{"compound": "B1 ScS", "method": "PBEsol", "density of electronic states g(E) within roughly 0.2 eV on either side of the Fermi level [states/eV per atom]": 0.504, "⟨vF⟩ [10⁵ m/s]": 7.539}
{"compound": "Co", "system": "(111) film, about 10 Å thick, with Cu for the outermost Co", "method": "LDA", "density of electronic states g(E) within roughly 0.2 eV on either side of the Fermi level [states/eV per atom]": 0.863, "spin polarization around the Fermi energy [%]": -59.45, "largest on-site spin moment [μ_B]": 1.659}
{"compound": "NiAs2", "system": "(111)-cut slab, about 10 Å thick, with Bi for the outermost As", "method": "LDA", "density of electronic states g(E) within roughly 0.2 eV on either side of the Fermi level [states/eV per atom]": 0.638}
{"compound": "ZrSi2-type HfGe2", "method": "r2SCAN", "density of electronic states g(E) within roughly 0.2 eV on either side of the Fermi level [states/eV per atom]": 0.263}